| formula | space group | case | functional | remark | result |
|---|---|---|---|---|---|
| GaN | - | boron incorporated on the gallium sublattice adjacent to a gallium interstitial, charge 0, spin 1/2, about Cs symmetry, nucleus: Ga with 3 N at 1.94 to 1.95 Å and 1 B at 2.00 Å, 2.99 Å from the atom with the most spin | PBEsol on HSE06 geometries | the isotropic part lacks core polarization | Fermi contact term for ⁶⁹Ga 691 MHz; ⁶⁹Ga anisotropic hyperfine parameter b (A∥ = a + 2b) 41.7 MHz |
| GaP | - | tantalum incorporated on the gallium sublattice, total magnetic moment 1 μB for q = +1 and 2 μB for q = 0 | r²SCAN | such values missed their lab check | emission linewidth at 0 K for electron capture by the +1 charge state 0.13 eV; full width at half maximum of the emission band at 0 K for hole capture at charge 0 0.12 eV |
| HfO2:Sr,W (6.25 and 6.25 cat%, respectively) in the monoclinic P21/c phase | - | relaxed lattice parameters and positions (zero stress), one Hf28Sr2W2O64 SQS, no configurational averaging | r²SCAN+rVV10 | - | mean net Bader charge of Sr 1.58 e; mean net Bader charge of Hf 2.72 e; mean net Bader charge of W 3.13 e; mean net Bader charge of O -1.34 e |
| monoclinic HfO2 | P21/c | N on O's site next to Nb on Hf's site, charge 0, on the O site with 4 Hf at 2.14 to 2.25 Å, atom: Nb with 1 N at 1.94 Å and 6 O at 1.98 to 2.24 Å, part of the defect | HSE06 ΔSCF on r²SCAN geometries | such values missed their lab check, which had only other elements | Nb 3d core-level binding energy shift relative to substitutional Nb on the Hf site in charge state +1 -1.06 eV |
| the gas-phase oxidative addition Ir(hfac)(CO)2 + SiH2Cl2 → IrH(SiHCl2)(hfac)(CO)2 | - | hfac: hexafluoroacetylacetonate | ωB97X-D3(BJ) | - | entropy of the singlet transition state relative to the separated reactants at 298 K and 1 bar -176.7 J/(mol K); ΔZPE‡ (singlet, relative to separated reactants) 0.4 kJ/mol |
| amorphous In-Ga-Zn oxide (In:Ga:Zn = 1:2:1) | - | Zn atom (bonded to 4 O; to 5 O without the defect; 3.72 Å from the defect) at interstitial H (charge -1; as H on metal; nearest metals Zn at 1.7 Å, Ga at 1.9 Å, Zn at 2.4 Å, Ga at 2.5 Å and In at 3.4 Å) | r²SCAN | not checked against measurements; a learned potential made the glass; usually not the lowest form at this charge; without the cell's charged background, about 0.2 eV higher per unit of positive charge; with the core hole its sign may differ | initial-state Zn 1s core-level binding energy shift relative to the Zn average in the defect-free film -0.20 eV; initial-state ΔBE(Zn 1s) vs. the same atom without the defect -0.08 eV |
| a-GeS2 | - | reaction S-S + HCl → S-Cl + H-S of one molecule with one S-S bond, at a representative 2.06 Å bond whose attacked S binds 1 S and 1 Ge and whose leaving S binds 1 S and 1 Ge at 94° to the bond | r²SCAN+rVV10 | a learned potential made the glass | zero-point contribution to the precursor-state energy (referenced to the gas-phase molecule and pristine glass) 0.03 eV; ΔZPE‡ relative to the separated gas molecule and glass host 0.05 eV; ZPE correction to the reaction energy (from the gas-phase molecule and pristine glass) 0.05 eV |
| β-Si3N4 | P63/m | Al on Si's site next to O on N's site, on the N site with 3 Si neighbours at a mean 1.73 Å, net spin 1 μB at charge -1 and 0 μB at charge -2 | r²SCAN | one charge is never the lowest (negative U); the pair isn't bound at some charges; this method missed its lab check | charge-state transition level (1-/2-) referenced to the VBM 3.60 eV; charge-state transition level (1-/2-) under the CBM 1.39 eV |
| gaseous BCl2(PH3) | - | name: dichloro(phosphine)boron | G0W0@ωB97X-D3(BJ)//ωB97X-D3(BJ) | not checked against measurements | ionization energy of occupied level 13, counted from the highest, degenerate levels grouped 22.8 eV; ionization energy of occupied level 14, counted from the highest, degenerate levels grouped 24.7 eV; ionization energy of occupied level 15, counted from the highest, degenerate levels grouped 25.6 eV |
| Ir | Fm-3m | cleavage through a sheet of S on Ir sites in the (111) plane, 3.91 S per nm² or 1 per 4 primitive cells of the plane, neutral cell, cut between atomic planes 2.22 Å apart | RPBE on rescaled r²SCAN geometries | not checked against measurements | relaxed cleavage energy (sum over both faces) 2.71 J m-2 |
| Ru | P63/mmc | N-P pair (interstitial N and P on Ru's site), 96-site supercell | r²SCAN | - | N–P distance in the lowest-energy configuration found 1.67 angstrom |
| aqueous cleavage of the Ga-O bond of Ga(OH)2(H2O)-OZn(OH)(H2O)2 (a cluster model of an oxide of In, Ga, Zn or Sn, such as IGZO or ITO) by oxalic acid | - | pathway with the entering group first bound to the metal, at 1 M etchant with 3 more explicit waters | r²SCAN-D4/SMD//B3LYP-D4 | this method missed its lab check; no saddle was found, so a constrained structure stands in for it; in ωB97M-V/SMD it lies below a neighboring minimum, so is no barrier from that side; includes the metal's uptake of water; the metal may hold too few waters; forms with a further bridge, which can be much lower, were left out | ΔG‡(TS2) with respect to the separated reactants for Ga–O bond formation at 25 °C -64.8 kJ/mol |
| β-Ga2O3 | C2/m | S on O's site next to Zn on Ga's site, charge 0, spin 1/2, on the Ga site with 4 O at a mean 1.84 Å and the O site with 3 Ga at a mean 1.91 Å, about Cs symmetry, nucleus: O with 2 Ga at 1.81 to 1.87 Å and 1 Zn at 1.87 Å, 3.02 Å from the atom with the most spin, mean of 2 alike | DD-PBE0 on HSE06 geometries | this charge is never the stable one | Fermi contact hyperfine coupling a_iso of ¹⁷O -8.94 MHz; uniaxial hyperfine constant b of the oxygen-17 nucleus (A∥ = a + 2b) -6.32 MHz; ¹⁷O nuclear quadrupole coupling e²Qq/h 5.92 MHz; integrated spin magnetization in the atom's Voronoi volume 0.035 electrons |
| Mo(PF3) adsorbed on the Mo/N-terminated (001) surface of β-Mo2N | - | - | rev-vdW-DF2 | - | net charge of the adsorbed species by Bader analysis -0.48 e; work function change upon adsorption at one adsorbate per 1.08 nm² 0.15 eV |
| tetragonal P42/nmc phase of HfO2 with Sr on 3.12% of the cation sublattice, 1.56% of O sites vacant for charge compensation and a further 1.56% vacant without compensation | - | relaxed lattice parameters and positions (zero stress), one Hf31SrO62 SQS, no configurational averaging | GGA-PBEsol | not checked against measurements; the tetragonal cell is distorted, and is tetragonal only on average | calculated band gap (counting any defect levels) 1.53 eV |
| rutile SnO2 | P42/mnm | In on Sn's site next to interstitial H, charge +1, spin 1/2, about C1 symmetry, nucleus: Sn with 6 O at 2.05 to 2.08 Å, 4.8 Å from the atom with the most spin | DD-PBE0 on HSE06 geometries | the isotropic part lacks core polarization | isotropic component of the tin-119 hyperfine tensor 15.3 MHz; ¹¹⁹Sn dipolar hyperfine coupling T (A∥ = a_iso + 2T) -0.90 MHz |